When TlNbOCl₄ (C2) is calculated with r²SCAN+rVV10 shifted to the HSE06 gap, the refractive index extrapolated to infinite wavelength is 2.15, the clamped-ion dielectric permittivity ε(∞) is 4.63, the n at 589 nm is 2.28, the long-wavelength birefringence is 0.149, the optical anisotropy Δn (589 nm) is 0.232 and the Abbe's number is 10. We ran HSE06 on platinum(II) sulfate (I222) and found that its calculated E_gap is 3.59 eV. We ran r2SCAN on RbAg₂VO₄ (I4̄2m) and found that its energy above hull (E_hull) is 17 meV per atom, its E_coh is 4.45 eV atom⁻¹ and its D_calc is 5.46 g/cm³. We ran r²SCAN+rVV10 on K₂PtTe₂ (Immm) and found that its effective mass of electrons along the crystallographic a axis is 0.25 mₑ, its electron effective mass along the b axis is 0.32 mₑ and its electron effective mass along c is 18 mₑ. When Cu₂V₃W(PO₄)₆ (P1) is calculated with r²SCAN+U, the mean Bader atomic volume of copper is 12.7 Å³, the mean Bader atomic volume of vanadium is 7.7 Å³, the mean Bader atomic volume of tungsten is 9.4 Å³, the mean Bader atomic volume of phosphorus is 2.8 Å³ and the mean Bader atomic volume of oxygen is 15.3 Å³. We ran r2SCAN on Ca₂SiF₈ (C2/m) and found that its occupation n_3p per Si atom is 0.6, its mean energy of the filled silicon 3p states measured from the valence band edge is -4.83 eV, its occupation n_2p per F atom is 5.7 and its mean energy of the filled fluorine 2p states measured from the valence band edge is -2.04 eV. When La₂Rh₂PtSi₃ (Amm2) is calculated with r2SCAN, the L* value is 72, the redness (a*) is 4, the b* is 5 and the chroma C* is 6. When Li2NiSiO4 (Pc) is calculated with r²SCAN+U, the hole effective mass along the b axis is 8.1 mₑ, the hole effective mass at 16° from the normal to the bc plane is 8.9 mₑ and the effective hole mass along a direction tilted 16° from the c axis is 14 mₑ. When C₁₂H₈N₂O₄Se (C2/c) is calculated with r²SCAN+rVV10 shifted to the HSE06 gap, the calculated absorption onset energy minus bandgap is 0.00 eV, the optical absorption edge at 10 μm⁻¹ (direct transitions only) is 2.55 eV, the direct optical absorption coefficient α at λ = 589 nm is 0.00 per μm and the ideal PCE at 0.5 μm absorber thickness (direct transitions only) is 12.3 %. When Ba₂BeN₂ (I4/mmm) is calculated with r²SCAN + SOC, the VB spin splitting is 0.00 meV, the valence-band spin-splitting coefficient α is 0.00 eV Å, the SOC-induced conduction-band spin splitting is 0.00 meV and the conduction band spin splitting parameter α_c is 0.00 eV Å. When TlGdSiS₄ (P2₁) is calculated with r²SCAN+rVV10 shifted to the HSE06 gap, the refractive index n at 33° from [100] (λ = 589 nm) is 2.48, the n_b(589 nm) is 2.50 and the refractive index at 589 nm at 15° to the c axis is 2.53. When Y₂In₃ (Fdd2) is calculated with r2SCAN, the absorption cross section per unit volume of a small sphere in water from 400 to 700 nm is 16 μm²/μm³ and the absorption cross section per unit volume of a small sphere in water from 700 to 1350 nm is 5.1 μm²/μm³.